At the RPBE//r2SCAN+rVV10 level, the reaction Cr(acac)* + F* + Hacac(g) → Cr(acac)2* + HF(g) at a top Cr atom (originally bonded to 5 F) on 5-fold site on the CrF$_3$(01$\bar{1}$2) surface (in-plane supercell area: 1.27 nm2) (remark: not checked against measurements; a state may be metastable; crowded by its periodic images) shows a reaction energy for uptake of the ligand of 1.04 eV.
At the ωB97M-V//r2SCAN+rVV10 level, the reaction CaCl2(NH3)* + NH3(g) → CaCl2(NH3)2* at a top Ca atom (originally bonded to 5 O) on clean (100) surface of CaO (in-plane supercell area: 1.37 nm2) (remark: not checked against measurements; a state may be metastable) shows a reaction energy for uptake of the ligand of -0.40 eV.
At the r2SCAN+rVV10 level, the reaction Si* + F* + CF3COOH(g) → Si(CF3COO)* + HF(g) at a top Si atom (originally bonded to 3 N and 1 F) on β-Si$_3$N$_4$(0001) surface terminated with 6.0 F and 6.0 NH per nm² (in-plane supercell area: 1.50 nm2) (remark: not checked against measurements) shows a reaction energy for uptake of the ligand of 0.45 eV.
According to r2SCAN+rVV10, the reaction Mg(OH)* + Cl* + H2O(g) → Mg(OH)2* + HCl(g) at a top Mg atom (originally bonded to 5 Cl) on MgCl2(10-14) (1.56 nm² cell) (remark: not checked against measurements) has a reaction energy for uptake of the ligand of 0.16 eV.
According to rev-vdW-DF2//r2SCAN+rVV10, the reaction Al(OH)* + F* + H2O(g) → Al(OH)2* + HF(g) at a top Al atom (originally bonded to 5 F) on α-AlF$_3$(01$\bar{1}$2), 5c site (in-plane supercell area: 1.92 nm2) (remark: not checked against measurements) has a reaction energy for uptake of the ligand of 0.20 eV.
According to ωB97M-V//r2SCAN+rVV10, the reaction Ti(acnac)2* + Hacnac(g) → Ti(acnac)3* + H* (on O) (acnac = 4-iminopent-2-en-2-olate) at a top Ti atom (originally bonded to 5 O) on clean anatase TiO$_2$(101) (in-plane supercell area: 1.55 nm2) (remark: not checked against measurements; a state may be metastable; crowded by its periodic images) has a reaction energy for uptake of the ligand of -0.87 eV.
According to ωB97M-V//r2SCAN+rVV10, the reaction Si(acac)3* + Hacac(g) → Si(acac)4* + H* (on O) at a top Si atom (originally bonded to 4 O) on amorphous SiO$_2$ (1.4 free OH per nm²) (in-plane supercell area: 1.45 nm2) (remark: not checked against measurements; a state may be metastable; another Si also takes a fifth neighbour, which the equation doesn't show; crowded by its periodic images; one patch of a glass that a learned potential made; the site is in a strained three-membered ring; the surface is metastable, as it has a lower form) has a reaction energy for uptake of the ligand of -0.81 eV.
At the ωB97M-V//r2SCAN+rVV10 level, the reaction Sn* + F* + SiBr4(g) → SnBr* + SiFBr3(g) at a top Sn atom (originally bonded to 6 F) on SnF$_4$ surface with (001) orientation (in-plane supercell area: 1.65 nm2) (remark: not checked against measurements) shows a reaction energy for uptake of the ligand of -1.09 eV.
According to r2SCAN+rVV10, the reaction Sr* + F* + CH3COOH(g) → Sr(CH3COO)* + HF(g) at a top Sr atom (originally bonded to 7 F) on SrF$_2$ surface with (111) orientation (in-plane supercell area: 1.29 nm2) (remark: not checked against measurements) has a reaction energy for uptake of the ligand of 0.21 eV.
According to ωB97M-V//r2SCAN+rVV10, the reaction In* + DME(g) → In(DME)* (DME = 1,2-dimethoxyethane) at a top In atom (originally bonded to 6 F) on InF$_3$ surface with (01$\bar{1}$2) orientation (in-plane supercell area: 1.17 nm2) (remark: not checked against measurements) has a reaction energy for uptake of the ligand of -1.39 eV.
At the RPBE//r2SCAN+rVV10 level, the reaction Sc* + CH3CN(g) → Sc(CH3CN)* at a top Sc atom (originally bonded to 5 F) on ScF3(100) at its fivefold site (1.62 nm² cell) (remark: not checked against measurements; includes a rearrangement of the surface) shows a reaction energy for uptake of the ligand of -0.88 eV.
According to ωB97M-V//r2SCAN+rVV10, the reaction Ca* + F* + Ga(NMe2)3(g) → Ca(NMe2)* + GaF(NMe2)2(g) at a top Ca atom (originally bonded to 7 F) on CaF$_2$ surface with (111) orientation (in-plane supercell area: 1.52 nm2) (remark: not checked against measurements) has a reaction energy for uptake of the ligand of 1.52 eV.
At the rev-vdW-DF2//r2SCAN+rVV10 level, the reaction Hf(NMe2)2* + F* + Ga(NMe2)3(g) → Hf(NMe2)3* + GaF(NMe2)2(g) at a top Hf atom (originally bonded to 6 F) on non-crystalline HfOF$_2$ (in-plane supercell area: 1.39 nm2) (remark: not checked against measurements; one site of one small amorphous model) shows a reaction energy for uptake of the ligand of 0.53 eV.
At the r2SCAN+rVV10 level, the reaction Hf* + F* + Hhfac(g) → Hf(hfac)* + HF(g) at a top Hf atom (originally bonded to 6 F; already out on the surface, 6.3 Å from its lattice site) on fluorinated ($\bar{1}$11) facet of m-HfO$_2$ carrying 18.3 F per square nanometre (rebuilt surface, 1.31 nm² simulation cell) (remark: not checked against measurements; the surface has many rebuilt forms, and lower ones may exist; the surface is metastable, as it has a lower form) shows a reaction energy for uptake of the ligand of -0.51 eV.
According to rev-vdW-DF2//r2SCAN+rVV10, the reaction Y* + F* + HBr(g) → YBr* + HF(g) at a top Y atom (originally bonded to 8 F) on YF$_3$ surface with (010) orientation (in-plane supercell area: 1.66 nm2) (remark: not checked against measurements) has a reaction energy for uptake of the ligand of 0.15 eV.
According to r2SCAN+rVV10, the reaction Cu(CH3COO)* + Cl* + CH3COOH(g) → Cu(CH3COO)2* + HCl(g) at a top Cu atom (originally bonded to 4 Cl) on CuCl$_2$ surface with (001) orientation (in-plane supercell area: 1.67 nm2) (remark: not checked against measurements; a lower magnetic state may exist) has a reaction energy for uptake of the ligand of 0.41 eV.